Computed values

1. a-InGaZnO (In:Ga:Zn = 2:1:1), O atom (bonded to 2 In and 1 Zn; 3.45 Å from the defect) at an O vacancy holding one H (charge -1; as H on metal; the missing O was bonded to 1 In, 1 Ga and 1 Zn; nearest metals Ga at 1.5 Å, In at 1.9 Å, Zn at 2.4 Å, Ga at 3.4 Å and Ga at 3.6 Å): r2SCAN (remark: not checked against measurements; a learned potential made the glass; it may ionize in a larger cell; metals trap two of the electrons, and in HSE06 such forms are almost never as stable as charge +1; without the cell's charged background, about 0.2 eV higher per unit of positive charge; with the core hole its sign may differ) O 1s binding energy shift in the initial-state approximation, relative to the O mean in the pristine film -0.48 eV, initial-state O 1s core-level binding energy shift relative to the same atom in the defect-free structure -0.36 eV
2. amorphous InGaO_x (In/Ga = 2/1), O atom (bonded to 1 In and 2 Ga; 3.67 Å from the defect) at interstitial H (charge +1; as a hydroxyl; nearest metals Ga at 2.5 Å, In at 2.7 Å, In at 2.8 Å, Ga at 3.1 Å and In at 3.1 Å): r2SCAN (remark: not checked against measurements; a learned potential made the glass; includes a lasting rearrangement of the glass; without the cell's charged background, about 0.2 eV higher per unit of positive charge; with the core hole its sign may differ) O 1s binding energy shift in the initial-state approximation, relative to the O mean in the pristine film -0.36 eV, initial-state O 1s core-level binding energy shift relative to the same atom in the defect-free structure 0.29 eV
3. a-InGaZnO (In:Ga:Zn = 4:1:1), O atom (bonded to 3 In and 1 Ga; 3.10 Å from the defect) at an O vacancy holding one H (charge +1; as H on metal; the missing O was bonded to 3 In and 1 Zn; nearest metals In at 2.2 Å, In at 2.3 Å, Zn at 2.5 Å, In at 2.6 Å and Ga at 3.3 Å): r2SCAN (remark: not checked against measurements; a learned potential made the glass; without the cell's charged background, about 0.2 eV higher per unit of positive charge; with the core hole its sign may differ) O 1s binding energy shift in the initial-state approximation, relative to the O mean in the pristine film 0.44 eV, initial-state O 1s core-level binding energy shift relative to the same atom in the defect-free structure 0.02 eV
4. amorphous GaZnO_x (Ga/Zn = 1/5), O atom (bonded to 4 Zn; 3.97 Å from the defect) at interstitial H (charge -1; as a hydroxyl; nearest metals Zn at 2.3 Å, Zn at 2.5 Å, Zn at 2.8 Å, Zn at 3.0 Å and Zn at 3.4 Å): r2SCAN (remark: not checked against measurements; a learned potential made the glass; metals trap two of the electrons, and in HSE06 such forms are almost never as stable as charge +1; includes a lasting rearrangement of the glass; without the cell's charged background, about 0.2 eV higher per unit of positive charge; with the core hole its sign may differ) O 1s binding energy shift in the initial-state approximation, relative to the O mean in the pristine film 0.27 eV, initial-state O 1s core-level binding energy shift relative to the same atom in the defect-free structure 0.01 eV
5. amorphous In-Zn oxide (In:Zn = 1:2), O atom (bonded to 3 In; 3.58 Å from the defect) at an O vacancy holding one H (charge -1; as H on metal; the missing O was bonded to 2 In and 2 Zn; nearest metals Zn at 1.9 Å, In at 2.1 Å, Zn at 2.4 Å, In at 2.5 Å and Zn at 2.9 Å): r2SCAN (remark: not checked against measurements; a learned potential made the glass; it may ionize in a larger cell; metals trap two of the electrons, and in HSE06 such forms are almost never as stable as charge +1; includes a lasting rearrangement of the glass; without the cell's charged background, about 0.2 eV higher per unit of positive charge; with the core hole its sign may differ) O 1s binding energy shift in the initial-state approximation, relative to the O mean in the pristine film -0.46 eV, initial-state O 1s core-level binding energy shift relative to the same atom in the defect-free structure 0.01 eV
6. amorphous In-Ga oxide (In:Ga = 3:1), O atom (bonded to 1 In and 2 Ga; 3.66 Å from the defect) at an O vacancy holding two H (charge +2; as one H on metal and a hydroxyl; the missing O was bonded to 3 In and 1 Ga; nearest metals In at 2.1 Å, Ga at 2.2 Å, In at 2.2 Å, In at 2.5 Å and In at 3.4 Å): r2SCAN (remark: not checked against measurements; a learned potential made the glass; without the cell's charged background, about 0.2 eV higher per unit of positive charge; with the core hole its sign may differ) O 1s binding energy shift in the initial-state approximation, relative to the O mean in the pristine film 0.56 eV, initial-state O 1s core-level binding energy shift relative to the same atom in the defect-free structure 0.23 eV
7. a-InGaZnO (In:Ga:Zn = 3:1:1), O atom (bonded to 3 In; 2.52 Å from the defect) at an O vacancy with one H 2.8 Å away (charge -1; as H on metal; the missing O was bonded to 3 In and 1 Ga; the metals nearest to the vacant site are Ga at 1.4 Å, In at 2.0 Å, In at 2.5 Å, In at 3.6 Å and Ga at 3.9 Å): r2SCAN (remark: not checked against measurements; a learned potential made the glass; metals trap two of the electrons, and in HSE06 such forms are almost never as stable as charge +1; without the cell's charged background, about 0.2 eV higher per unit of positive charge; with the core hole its sign may differ) O 1s binding energy shift in the initial-state approximation, relative to the O mean in the pristine film -0.12 eV, initial-state O 1s core-level binding energy shift relative to the same atom in the defect-free structure 0.36 eV
8. amorphous InGaO_x (In/Ga = 1/2), O atom (bonded to 1 In and 2 Ga; 3.56 Å from the defect) at an O vacancy (charge 0; the missing O was bonded to 1 In and 2 Ga; nearest metals Ga at 1.2 Å, In at 2.2 Å, Ga at 2.6 Å, Ga at 2.8 Å and Ga at 3.5 Å): r2SCAN (remark: not checked against measurements; a learned potential made the glass; with the core hole its sign may differ) O 1s binding energy shift in the initial-state approximation, relative to the O mean in the pristine film -0.50 eV, initial-state O 1s core-level binding energy shift relative to the same atom in the defect-free structure -0.01 eV
9. a-InGaZnO (In:Ga:Zn = 1:1:2), O atom (bonded to 1 Ga and 2 Zn; 3.66 Å from the defect) at interstitial H (charge -1; as a hydroxyl; nearest metals Zn at 2.5 Å, Ga at 2.5 Å, Zn at 2.6 Å, Ga at 2.7 Å and Zn at 2.8 Å): r2SCAN (remark: not checked against measurements; a learned potential made the glass; metals trap two of the electrons, and in HSE06 such forms are almost never as stable as charge +1; includes a lasting rearrangement of the glass; without the cell's charged background, about 0.2 eV higher per unit of positive charge; with the core hole its sign may differ) O 1s binding energy shift in the initial-state approximation, relative to the O mean in the pristine film -0.23 eV, initial-state O 1s core-level binding energy shift relative to the same atom in the defect-free structure 0.04 eV
10. a-InGaZnO (In:Ga:Zn = 5:1:3), O atom (bonded to 4 In; 3.52 Å from the defect) at an O vacancy holding one H (charge -1; as H on metal; the missing O was bonded to 4 In; nearest metals In at 1.8 Å, In at 1.9 Å, In at 2.1 Å, In at 2.8 Å and Ga at 3.7 Å): r2SCAN (remark: not checked against measurements; a learned potential made the glass; it may ionize in a larger cell; metals trap two of the electrons, and in HSE06 such forms are almost never as stable as charge +1; without the cell's charged background, about 0.2 eV higher per unit of positive charge; with the core hole its sign may differ) O 1s binding energy shift in the initial-state approximation, relative to the O mean in the pristine film -0.46 eV, initial-state O 1s core-level binding energy shift relative to the same atom in the defect-free structure 0.02 eV
11. amorphous InZnO_x (In/Zn = 1/3), O atom (bonded to 1 In and 3 Zn; 3.75 Å from the defect) at interstitial H (charge +1; as a hydroxyl; nearest metals Zn at 2.4 Å, Zn at 2.4 Å, Zn at 2.6 Å, Zn at 2.6 Å and In at 2.6 Å): r2SCAN (remark: not checked against measurements; a learned potential made the glass; without the cell's charged background, about 0.2 eV higher per unit of positive charge; with the core hole its sign may differ) O 1s binding energy shift in the initial-state approximation, relative to the O mean in the pristine film 0.52 eV, initial-state O 1s core-level binding energy shift relative to the same atom in the defect-free structure 0.00 eV
12. a-InGaZnO (In:Ga:Zn = 1:4:1), O atom (bonded to 3 Ga; to 3 Ga and 1 Zn without the defect; 2.40 Å from the defect) at an O vacancy (charge +2; the missing O was bonded to 3 Ga; nearest metals Ga at 1.6 Å, Ga at 2.3 Å, Ga at 3.0 Å, Ga at 3.2 Å and Ga at 3.3 Å): r2SCAN (remark: not checked against measurements; a learned potential made the glass; includes a lasting rearrangement of the glass; without the cell's charged background, about 0.2 eV higher per unit of positive charge; with the core hole its sign may differ) O 1s binding energy shift in the initial-state approximation, relative to the O mean in the pristine film 0.67 eV, initial-state O 1s core-level binding energy shift relative to the same atom in the defect-free structure -0.07 eV